DFT results

Within DFT-r2SCAN, an O atom (bonded to 2 Ga and 2 Zn; 3.11 Å from the defect) at an O vacancy holding two H (charge +2; as one H on metal and a hydroxyl; the missing O was bonded to 2 In, 1 Ga and 1 Zn; nearest metals Ga at 2.0 Å, In at 2.2 Å, Zn at 2.5 Å, In at 2.5 Å and Zn at 3.2 Å) in am-InGaZnO4 (remark: such values missed their lab check; a learned potential made the glass) is found to have a ¹⁷O QCC (C_Q) of -2.26 MHz and an electric field gradient asymmetry parameter of 0.80.